Calculated properties

r2SCAN gives the (20-21) surface of Mo3N2 (space group P63/mmc) an electron work function of 4.8 eV.

r2SCAN predicts that N$_{3}$ScTi$_{5}$(103) surface (space group Imma) has an electron work function of 3.1 eV.

r2SCAN predicts that the (01-15) surface of CoPd2Pt2 (space group R-3m) has an electron work function of 5.3 eV.

r2SCAN predicts that BaO$_{5}$Sc$_{3}$(130) surface (space group Cmcm) has an electron work function of 2.3 eV.